Nb13Au3 (space group Pmmm) | r2SCAN | imaginary part of the interband dielectric function at 0.5 eV: 141 | imaginary part of the interband dielectric function at 0.75 eV: 90 | imaginary part of the interband dielectric function at 1 eV: 73 | imaginary part of the interband dielectric function at 1.25 eV: 53 | imaginary part of the interband dielectric function at 1.5 eV: 42 | imaginary part of the interband dielectric function at 2 eV: 31
Ce2Ni3BeSi4 (space group P-4m2) | r2SCAN | imaginary part of the interband dielectric function at 0.5 eV: 39 | imaginary part of the interband dielectric function at 0.75 eV: 31 | imaginary part of the interband dielectric function at 1 eV: 38 | imaginary part of the interband dielectric function at 1.25 eV: 39 | imaginary part of the interband dielectric function at 1.5 eV: 26 | imaginary part of the interband dielectric function at 2 eV: 16
Mg2MnNi3 (space group P6_3/mmc) | r2SCAN | imaginary part of the interband dielectric function at 0.5 eV: 70 | imaginary part of the interband dielectric function at 0.75 eV: 49 | imaginary part of the interband dielectric function at 1 eV: 33 | imaginary part of the interband dielectric function at 1.25 eV: 29 | imaginary part of the interband dielectric function at 1.5 eV: 26 | imaginary part of the interband dielectric function at 2 eV: 19
Pd6InAl (space group P4/mmm) | r2SCAN | imaginary part of the interband dielectric function at 0.5 eV: 34 | imaginary part of the interband dielectric function at 0.75 eV: 23 | imaginary part of the interband dielectric function at 1 eV: 23 | imaginary part of the interband dielectric function at 1.25 eV: 25 | imaginary part of the interband dielectric function at 1.5 eV: 26 | imaginary part of the interband dielectric function at 2 eV: 32
Hf2ZrMo (space group P4/mmm) | r2SCAN | imaginary part of the interband dielectric function at 0.5 eV: 63 | imaginary part of the interband dielectric function at 0.75 eV: 59 | imaginary part of the interband dielectric function at 1 eV: 33 | imaginary part of the interband dielectric function at 1.25 eV: 21 | imaginary part of the interband dielectric function at 1.5 eV: 24 | imaginary part of the interband dielectric function at 2 eV: 15
Pd3Zn2 (space group P4/mmm) | r2SCAN | imaginary part of the interband dielectric function at 0.5 eV: 57 | imaginary part of the interband dielectric function at 0.75 eV: 44 | imaginary part of the interband dielectric function at 1 eV: 31 | imaginary part of the interband dielectric function at 1.25 eV: 20 | imaginary part of the interband dielectric function at 1.5 eV: 16 | imaginary part of the interband dielectric function at 2 eV: 13
Mg4AuSn2 (space group Cmmm) | r2SCAN | imaginary part of the interband dielectric function at 3 eV: 14 | imaginary part of the interband dielectric function at 5 eV: 3.1
Zr4AuC3 (space group P6_3/mmc) | r2SCAN | imaginary part of the interband dielectric function at 3 eV: 13 | imaginary part of the interband dielectric function at 5 eV: 7.9